hybrid DFT (HSE06) predicts that GeIn<sub>2</sub>S (I-42d, no. 122) has a ΔH<sub>f</sub> of -0.29 eV/atom. DFT (LDA) gives HfN<sub>2</sub>Sc<sub>2</sub> (R-3m, no. 166) a ΔH<sub>f</sub> of -1.88 eV/atom. DFT-PBEsol gives Hg<sub>2</sub>S<sub>3</sub>TeZn<sub>2</sub> (P3m1, no. 156) a ΔH<sub>f</sub> of -0.37 eV/atom. r2SCAN+D4 gives AgAlS2 (P3m1) (remark: doubtful: it includes the strain energy of another functional's geometry) a ΔH<sub>f</sub> of -0.90 eV/atom. PET-OMat-S (machine-learned potential) predicts that AgAl<sub>2</sub>Li (P4/mmm, no. 123) has a ΔH<sub>f</sub> of -0.09 eV/atom. PET-OMat-S (machine-learned potential) gives NaS<sub>2</sub>Sc (R3m, no. 160) a ΔH<sub>f</sub> of -1.73 eV/atom. AM05 gives C<sub>4</sub>MoTi<sub>2</sub>W (P2/m, no. 10) (remark: doubtful: it includes the strain energy of another functional's geometry) a ΔH<sub>f</sub> of -0.49 eV/atom. PET-OMat-S+D3(BJ) (machine-learned potential) predicts that AgCd<sub>2</sub>GaSe<sub>4</sub> (I-42m, no. 121) has a ΔH<sub>f</sub> of -0.47 eV/atom.